crystal	symmetry	case	theory	remark	result	expt.
rock-salt CsF	Fm-3m	uniaxial strain ε = -0.8% along [001]	DFT-r2SCAN	-	density 4.660 g/cm³; mean distance to the nearest neighbour 2.983 Å; shortest distance from F to its first shell of neighbours 2.983 Å; longest distance from F to its first shell of neighbours 3.012 Å; mean transverse strain 0.165 %	unstrained CsF (Fm-3m): density = 4.64 g/cm³ (single crystal)
BeO	Pm-3n	-	DFT-r2SCAN	-	shear modulus (Hill average) 96.42 GPa; Young's modulus (Hill average) 244.7 GPa; elastic constant C11 402.2 GPa; elastic constant C12 63.74 GPa; elastic constant C44 64.94 GPa	BeO (P63mc): Young's modulus = 400 GPa (fiber); BeO (bromellite, P63mc): shear modulus = 161.8 GPa (ultrasonic)
SnPbGe2Te6	P312	(0001)-plane biaxial strain: +0.5%	DFT (LDA)	-	lowest optical phonon at the zone centre (negative if imaginary) 11.63 cm⁻¹	-
Sn2Pb3S2Te3	Cm	-	DFT-r2SCAN	doubtful	hole mass (harmonic mean over directions) 0.142 m_e	-
Au2ZnSiS4	I-4	-	DFT-HSE06	without LO-TO splitting	top optical phonon 489 cm-1	-
Sc3Bi2Se	C2/m	-	DFT-r2SCAN	-	volume 24.9 Å³/atom	-
Au5Sn	C2	-	DFT-r2SCAN	-	lowest optical phonon at the zone centre (negative if imaginary) 34.81 cm⁻¹	-
CdPb3Se3Te	R3m	-	GFN1-xTB (tight binding)	-	volume 28.7 Å³/atom	-
Y2LuAlO6	R-3	(10-10)-plane biaxial strain: -2%	DFT-r2SCAN	-	volume 11.7 Å³/atom	-
LaAu4Pd	F-43m	-	LDA (VWN)	-	density of states within about 0.2 eV of the Fermi level 0.558 states/eV per atom	-
Tl3InP2Sb2	C2	-	PET-OMAD-S (machine-learned potential)	without LO-TO splitting	top optical phonon 294 cm-1	-
SrSc2ZrO6	P-3m1	-	ωB97X	-	computed smallest direct gap 10.03 eV	-
Ta2HfSi2C5	P3m1	-	OFR2	-	density of states within about 0.2 eV of the Fermi level 0.296 states/eV per atom	-
V6Mo3ZnRu2	Immm	-	DFT-r2SCAN	-	volume 13.8 Å³/atom	-
Cu3Si	P63/mmc	-	WC	-	volume 11.6 Å³/atom	-
SrB2HfO6	R-3c	-	DFT-r2SCAN	-	density 5.232 g/cm³; mean distance to the nearest neighbour 1.564 Å; lattice constant a 5.018 Å; lattice constant c 33.51 Å; mean distance from the Sr site to its 6 nearest neighbours 2.575 Å	-